First-principles data

Cr<sub>3</sub>W<sub>4</sub> in I4/mmm, #139 by DFT-r2SCAN => first-neighbor distance r(Cr–Cr) 2.63 Å, first-neighbor distance r(W–Cr) 2.63 Å
BaSe<sub>4</sub>Y<sub>2</sub> in Cmcm, #63 by r²SCAN+rVV10 => first-neighbor distance r(Y–Se) 2.76 Å, first-neighbor distance r(Ba–Se) 3.17 Å
Nb5Ga2Ge in I4/mcm by DFT-r2SCAN => first-neighbor distance r(Ge–Ge) 2.54 Å, first-neighbor distance r(Nb–Nb) 2.54 Å, first-neighbor distance r(Nb–Ge) 2.71 Å, first-neighbor distance r(Nb–Ga) 2.72 Å
AgBRh<sub>2</sub> in R-3m, #166 by DFT-r2SCAN => first-neighbor distance r(Rh–B) 2.11 Å, first-neighbor distance r(Ag–Ag) 2.85 Å
As<sub>2</sub>Cu<sub>3</sub>Fr<sub>3</sub> in R-3m, #166 by r²SCAN+rVV10 => first-neighbor distance r(Cu–As) 2.32 Å, first-neighbor distance r(Fr–As) 3.71 Å, first-neighbor distance r(Fr–Cu) 3.72 Å
Ca<sub>2</sub>CeN<sub>2</sub> in R-3m, #166 by r²SCAN+rVV10 => first-neighbor distance r(Ca–N) 2.48 Å, first-neighbor distance r(Ce–N) 2.50 Å
CrRh2Au in P4/mmm by DFT-r2SCAN => first-neighbor distance r(Cr–Rh) 2.61 Å, first-neighbor distance r(Au–Au) 2.73 Å
IO<sub>2</sub>RaSb in Cmcm, #63 by r²SCAN+rVV10 => first-neighbor distance r(Sb–O) 2.10 Å, first-neighbor distance r(Ra–O) 2.80 Å, first-neighbor distance r(Ra–I) 3.54 Å
As<sub>2</sub>Pd<sub>6</sub>Sb in C2/m, #12 by DFT-r2SCAN => first-neighbor distance r(Pd–As) 2.50 Å, first-neighbor distance r(Pd–Sb) 2.67 Å
GeLaSe<sub>3</sub> in P2<sub>1</sub>/c, #14 by r²SCAN+rVV10 => first-neighbor distance r(Ge–Se) 2.33 Å, first-neighbor distance r(La–Se) 3.04 Å
MnPd<sub>14</sub>Rh in Amm2, #38 by DFT-r2SCAN => first-neighbor distance r(Mn–Pd) 2.73 Å, first-neighbor distance r(Rh–Pd) 2.73 Å, first-neighbor distance r(Pd–Pd) 2.74 Å
Ba4Ag2Mn2O2(AsO3)(AsO4)3 in P1 by r²SCAN+U => first-neighbor distance r(As–O) 1.68 Å, first-neighbor distance r(Mn–O) 1.87 Å, first-neighbor distance r(Ag–O) 2.12 Å, first-neighbor distance r(Ba–O) 2.61 Å
L21 DyCu2In by DFT-r2SCAN => first-neighbor distance r(Cu–In) 2.85 Å, first-neighbor distance r(Dy–Cu) 2.85 Å
Cu<sub>2</sub>F<sub>9</sub>FeK<sub>3</sub> in P-3m1, #164 by r²SCAN+U => first-neighbor distance r(Fe–F) 1.99 Å, first-neighbor distance r(Cu–F) 2.01 Å, first-neighbor distance r(K–F) 2.81 Å
Ga2Se2S in Cc by DFT-r2SCAN => first-neighbor distance r(Ga–S) 2.33 Å, first-neighbor distance r(Ga–Se) 2.33 Å
Ni<sub>3</sub>Pt<sub>6</sub>V in P2<sub>1</sub>/m, #11 by DFT-r2SCAN => first-neighbor distance r(Ni–Pt) 2.59 Å, first-neighbor distance r(V–Pt) 2.65 Å
C<sub>16</sub>H<sub>12</sub>AgClN<sub>2</sub>O<sub>4</sub>S in P-1, #2 by r²SCAN+rVV10 => first-neighbor distance r(C–H) 1.08 Å, first-neighbor distance r(C–N) 1.16 Å, first-neighbor distance r(C–C) 1.38 Å, first-neighbor distance r(O–Cl) 1.44 Å, first-neighbor distance r(C–S) 1.83 Å, first-neighbor distance r(Ag–N) 2.20 Å
Cu12Ge3Si in P4/mmm by DFT-r2SCAN => first-neighbor distance r(Cu–Cu) 2.53 Å, first-neighbor distance r(Cu–Si) 2.53 Å, first-neighbor distance r(Cu–Ge) 2.58 Å
As<sub>2</sub>O<sub>9</sub>V<sub>3</sub> in P4bm, #100 by r²SCAN+U+rVV10 => first-neighbor distance r(V–O) 1.61 Å, first-neighbor distance r(As–O) 1.79 Å
AcCu<sub>2</sub>KSb<sub>2</sub> in P-3m1, #164 by r²SCAN+rVV10 => first-neighbor distance r(Cu–Sb) 2.61 Å, first-neighbor distance r(Ac–Cu) 3.36 Å, first-neighbor distance r(K–Sb) 3.61 Å
ScIrZn in Cmcm by DFT-r2SCAN => first-neighbor distance r(Ir–Zn) 2.59 Å, first-neighbor distance r(Sc–Ir) 2.74 Å
CoPdTa in C2/m, #12 by DFT-r2SCAN => first-neighbor distance r(Co–Co) 2.47 Å, first-neighbor distance r(Ta–Co) 2.54 Å, first-neighbor distance r(Ta–Pd) 2.69 Å
Ag<sub>6</sub>Al<sub>5</sub>Ga in C2/m, #12 by DFT-r2SCAN => first-neighbor distance r(Ag–Al) 2.76 Å, first-neighbor distance r(Ag–Ga) 2.81 Å
CaAgGa4 in Cmcm by DFT-r2SCAN => first-neighbor distance r(Ag–Ga) 2.61 Å, first-neighbor distance r(Ga–Ga) 2.65 Å, first-neighbor distance r(Ca–Ga) 2.93 Å
Al<sub>2</sub>Pt<sub>9</sub>Zr in P4/mmm, #123 by DFT-r2SCAN => first-neighbor distance r(Pt–Al) 2.72 Å, first-neighbor distance r(Pt–Pt) 2.75 Å, first-neighbor distance r(Zr–Pt) 2.79 Å
CrCoNi6 in Amm2 by DFT-r2SCAN => first-neighbor distance r(Co–Ni) 2.45 Å, first-neighbor distance r(Ni–Ni) 2.46 Å, first-neighbor distance r(Cr–Ni) 2.48 Å
InZn<sub>3</sub>Zr<sub>5</sub> in P6<sub>3</sub>/mcm, #193 by DFT-r2SCAN => first-neighbor distance r(Zr–Zn) 2.73 Å, first-neighbor distance r(In–In) 2.93 Å, first-neighbor distance r(Zr–Zr) 2.93 Å
Br<sub>4</sub>CsGeRb in I4mm, #107 by r²SCAN+rVV10 => first-neighbor distance r(Ge–Br) 2.72 Å, first-neighbor distance r(Rb–Br) 3.42 Å, first-neighbor distance r(Cs–Br) 3.51 Å
CuIn in Cmcm, #63 by DFT-r2SCAN => first-neighbor distance r(Cu–Cu) 2.52 Å, first-neighbor distance r(Cu–In) 2.72 Å
CGeMgY<sub>2</sub> in P4/mmm, #123 by DFT-r2SCAN => first-neighbor distance r(Mg–C) 2.14 Å, first-neighbor distance r(Y–C) 2.43 Å, first-neighbor distance r(Y–Ge) 3.24 Å
YCrOSe2 in C2/m by DFT-r2SCAN => first-neighbor distance r(Cr–O) 2.01 Å, first-neighbor distance r(Y–O) 2.27 Å, first-neighbor distance r(Cr–Se) 2.51 Å
Pd<sub>2</sub>PtZn<sub>8</sub> in C2/m, #12 by DFT-r2SCAN => first-neighbor distance r(Zn–Zn) 2.53 Å, first-neighbor distance r(Pt–Zn) 2.55 Å, first-neighbor distance r(Pd–Zn) 2.58 Å